{"compound": "HT-TiPtGe", "space_group": "Pnma", "method": "DFT-r2SCAN", "calculated band gap [eV]": 0.00}